When Zr2Ir (space group I4/mcm) (r2SCAN structure) is calculated with LAK + Boltzmann transport with a constant mean free path (remark: the same calculation in r2SCAN missed its lab check; the lattice has imaginary phonons at 295 K in one or more functionals; the mean Hall coefficient's sign depends on the scattering that is assumed), the ordinary RH at 295 K (H ∥ a, low-field limit, negative if electron-like) is -0.113 ×10⁻¹⁰ m³/C, the ordinary part of the weak-field Hall coefficient at 295 K for H//c (RH < 0 if electron-like) is -1.83 ×10⁻¹⁰ m³/C and the orientation-averaged normal Hall coefficient at 295 K (low field, negative for n-type conduction) is -0.685 ×10⁻¹⁰ m³/C.

When the lithium lanthanum tantalum oxide Li2LaTa2O7 (space group I4/mmm, tetragonal) (r2SCAN lattice parameters and atomic positions) is calculated with PBEsol + Boltzmann transport with a constant mean free path (remark: the same calculation in r2SCAN missed its lab check; the mean Hall coefficient's sign depends on the scattering that is assumed; so anisotropic that a polycrystal's value can lie far from the mean; numerically unsure, as it hardly conducts in one direction), the ordinary RH at 295 K (H ∥ a, low-field limit, negative if electron-like) is -4.80 ×10⁻¹⁰ m³/C, the ordinary part of the weak-field Hall coefficient at 295 K for H//c (RH < 0 if electron-like) is -8.91 ×10⁻¹⁰ m³/C and the orientation-averaged normal Hall coefficient at 295 K (low field, negative for n-type conduction) is -6.17 ×10⁻¹⁰ m³/C.

When intermetallic YAuAl (space group Pnma, orthorhombic) (structure optimized with r2SCAN, axes chosen so that c > a > b) is calculated with PBEsol + Boltzmann transport with a constant mean free path (remark: the same calculation in r2SCAN missed its lab check; a component's sign depends on the scattering that is assumed; so anisotropic that a polycrystal's value can lie far from the mean), the ordinary RH at 295 K (H ∥ a, low-field limit, negative if electron-like) is 3.69 ×10⁻¹⁰ m³/C, the ordinary Hall coefficient for B ∥ b and ωcτ ≪ 1 at 295 K (RH < 0 for electrons) is -0.665 ×10⁻¹⁰ m³/C, the ordinary part of the weak-field Hall coefficient at 295 K for H//c (RH < 0 if electron-like) is 1.47 ×10⁻¹⁰ m³/C and the orientation-averaged normal Hall coefficient at 295 K (low field, negative for n-type conduction) is 1.50 ×10⁻¹⁰ m³/C.

We ran r2SCAN with spin–orbit coupling + Boltzmann transport with a constant relaxation time on CuZr2S4 (space group Fd-3m) (r2SCAN structure) (remark: the same calculation in r2SCAN missed its lab check on Hall coefficients for a constant mean free path) and found that its ordinary Hall effect (OHE) coefficient at 295 K (weak field, negative for electrons) is -6.47 ×10⁻¹⁰ m³/C.